| compound | space group | case | functional | remark | result |
|---|---|---|---|---|---|
| RbGa3(SeO3)2F6 | No. 186 | - | r2SCAN | - | effective mass of electrons 4.50 mₑ |
| TlSc3N2 | No. 194 | - | r2SCAN | - | ΔEf -1.59 eV/atom |
| Rb2HoYS4 | No. 10 | - | r2SCAN+rVV10 | - | ΔEf -2.18 eV/atom |
| Ba3MgGeN4 | No. 52 | - | r2SCAN | - | effective mass of electrons 0.46 mₑ |
| Ti4AuSnN2 | No. 187 | tin-119 Mössbauer spectra | r2SCAN | - | Sn Mössbauer isomer shift with respect to CaSnO3 or SnO2 1.96 mm/s; Sn Mössbauer ΔEQ 2.28 mm/s; Vzz(Sn) -27.5 ×10²¹ V/m²; asymmetry parameter of the electric field gradient at Sn 0.00 |
| KAu4In6 | No. 187 | - | r2SCAN | - | distance between the nearest gold and indium atoms 2.82 Å; distance between the nearest potassium and indium atoms 3.55 Å |
| CsRb2VSe4 | No. 121 | - | r2SCAN+rVV10 | - | size of the Rb NMR quadrupolar coupling CQ 23.8 MHz; frequency of the uppermost Rb NQR line 12.0 MHz; Vzz(V) -0.131 ×10²¹ V/m²; asymmetry parameter of the electric field gradient at V 0.00; size of the V NMR quadrupolar coupling CQ 0.164 MHz; frequency of the uppermost V NQR line 0.035 MHz |
| GaPO3Se | No. 1 | - | r2SCAN with spin–orbit coupling | - | energy separation of the spin-split valence bands 10 meV; VB spin-splitting coefficient α 0.12 eV Å; spin splitting of the conduction band 0.00 meV; spin-splitting parameter α of the conduction band 0.15 eV Å |
| Hg3InAsSCl4 | P63mc | - | r2SCAN+rVV10 | - | normalized first moment of the occupied Cl 3p projected density of states about the VBM -2.47 eV |
| CoMn5O12 | C2/m | - | r2SCAN+U+rVV10 | - | magnetization M 0.89 μB/atom |
| VNi4Cu3 | No. 139 | - | r2SCAN | metallic, and in good metals electrons carry most of the heat | B/G ratio 2.58; speed of longitudinal sound waves 5.86 km s⁻¹; sound velocity vT (shear mode) 2.96 km s⁻¹; average speed of sound 3.32 km s⁻¹; Debye temperature 444 K; κL,min 1.3 W/(m·K) |
| CaLa2Ni2Pt7 | No. 166 | - | r2SCAN | - | distance between the nearest nickel and platinum atoms 2.53 Å; distance between nearest platinum atoms 2.70 Å; distance between the nearest lanthanum and platinum atoms 3.12 Å; distance between the nearest calcium and nickel atoms 3.13 Å |